| compound | symmetry | case | functional | remark | result |
|---|---|---|---|---|---|
| hexagonal Al1 H1 S1 | P$\bar{6}$m2 | - | TM | - | density of states within about 0.2 eV of the Fermi level 0.145 states/eV per atom |
| cubic Co1 In2 | Fm$\bar{3}$m | fixed PdIn$_2$ cell | DFT-r2SCAN | - | density of states within about 0.2 eV of the Fermi level 0.527 states/eV per atom; mean Fermi velocity 7.075 10⁵ m/s; spin polarisation near the Fermi level -34.16 %; largest spin moment on one atom 1.841 μB |
| tetragonal Au1 Ni6 Rh1 | P4/mmm | - | DFT (LDA) | - | density of states within about 0.2 eV of the Fermi level 1.567 states/eV per atom; spin polarisation near the Fermi level -50.00 %; largest spin moment on one atom 0.722 μB |
| orthorhombic Cu3 Ni3 V2 | Pmmm | under uniaxial strain of +1.2% in the [010] direction | DFT-PBEsol | - | density of states within about 0.2 eV of the Fermi level 1.286 states/eV per atom; spin polarisation near the Fermi level 77.64 %; largest spin moment on one atom 1.595 μB; energy relative to the unstrained cell 0.349 meV/atom; uniaxial stress, positive in tension 0.968 GPa |
| L10 AuCu | P4/mmm | +0.8% uniaxial strain along [110] | DFT-r2SCAN | - | density of states within about 0.2 eV of the Fermi level 0.289 states/eV per atom; energy relative to the unstrained cell 0.237 meV/atom; uniaxial stress, positive in tension 0.598 GPa |
| monoclinic Pt1 Rh6 | C2/m | uniaxial ε_[010] = +1.6%, ε$_⊥$ = 0 | DFT-PBEsol | - | density of states within about 0.2 eV of the Fermi level 1.414 states/eV per atom; energy relative to the unstrained cell 4.892 meV/atom; uniaxial stress, positive in tension 6.925 GPa |
| tetragonal Nb3 Pd4 | I4/mmm | - | SG4 | - | density of states within about 0.2 eV of the Fermi level 0.825 states/eV per atom |
| rhombohedral Au3 Pt4 | R3 | fixed Pt$_4$Cu$_3$ cell | DFT-PBEsol | - | density of states within about 0.2 eV of the Fermi level 0.786 states/eV per atom |
| Ta2SnS4Se2 | P3m1 | - | DFT (LDA) | - | density of states within about 0.2 eV of the Fermi level 0.711 states/eV per atom |
| D022 VNi$_3$ | I4/mmm | - | HISS | - | density of states within about 0.2 eV of the Fermi level 0.335 states/eV per atom; mean Fermi velocity 4.857 10⁵ m/s |
| hexagonal In1 Ni3 | P6$_3$/mmc | at 16 GPa | DFT-HSE06 | - | density of states within about 0.2 eV of the Fermi level 0.373 states/eV per atom; spin polarisation near the Fermi level -27.43 %; largest spin moment on one atom 0.613 μB |
| tetragonal Co5 Pd1 | P4/mmm | - | DFT (LDA) | - | density of states within about 0.2 eV of the Fermi level 1.146 states/eV per atom; spin polarisation near the Fermi level -69.54 %; largest spin moment on one atom 1.675 μB |
| monoclinic Nb2 Se6 Ti1 | C2/m | - | r²SCAN+D3(BJ) | - | density of states within about 0.2 eV of the Fermi level 0.543 states/eV per atom |
| tetragonal N4 U1 W1 | P4/mmm | biaxial ε$_∥$ = +1%, (001) plane | DFT-HSE06 | - | density of states within about 0.2 eV of the Fermi level 0.133 states/eV per atom; energy relative to the unstrained cell 5.005 meV/atom; mean in-plane stress, positive in tension 7.417 GPa |
| L21 VFe$_2$Al | - | +1% biaxial strain in (001), no Poisson relaxation | DFT-PBEsol | - | density of states within about 0.2 eV of the Fermi level 0.108 states/eV per atom; energy relative to the unstrained cell 3.879 meV/atom; mean in-plane stress, positive in tension 5.526 GPa |
| Ti4RuRh | P4/mmm | - | DFT-PBEsol | - | density of states within about 0.2 eV of the Fermi level 0.755 states/eV per atom |
| tetragonal Ag3 Al1 La2 Sn4 | P$\bar{4}$m2 | - | mTASK | - | density of states within about 0.2 eV of the Fermi level 0.154 states/eV per atom |
| tetragonal Ge2 Ni2 Pd1 W1 | P4mm | - | optB88-vdW | - | density of states within about 0.2 eV of the Fermi level 0.764 states/eV per atom |
| hexagonal Au1 Ba1 Mg1 | P$\bar{6}$2m | under uniaxial strain of +3% in the [11$\bar{2}$0] direction | r²SCAN+D4 | doubtful: the cells may differ in a second way, such as a distortion that only some of them made, so their differences needn't come from the stated change | density of states within about 0.2 eV of the Fermi level 0.701 states/eV per atom |
| tetragonal Ge1 Pt1 Si1 V1 | P4mm | fixed PtNiGeSi cell | r²SCAN+rVV10 | - | density of states within about 0.2 eV of the Fermi level 0.644 states/eV per atom; mean Fermi velocity 3.006 10⁵ m/s |
| monoclinic Hg1 Pb2 Se3 Sn1 Te1 | Pm | - | optB88-vdW | - | density of states within about 0.2 eV of the Fermi level 0.135 states/eV per atom |
| orthorhombic In3 Ni5 | Cmmm | biaxial ε$_∥$ = -1.6%, (010) plane | HSEsol | doubtful: the k-mesh, or the interpolation on it, may be too coarse | density of states within about 0.2 eV of the Fermi level 0.407 states/eV per atom |
| hexagonal Al6 Mn1 Pb2 | P$\bar{6}$2m | - | DFT-HSE06 | - | density of states within about 0.2 eV of the Fermi level 0.315 states/eV per atom; spin polarisation near the Fermi level -10.11 %; largest spin moment on one atom 2.975 μB |
| orthorhombic Ni4 Pd1 Pt1 Ru2 | Pmm2 | fixed Fe$_2$PtPdNi$_4$ cell | optB88-vdW+SOC | - | density of states within about 0.2 eV of the Fermi level 1.633 states/eV per atom |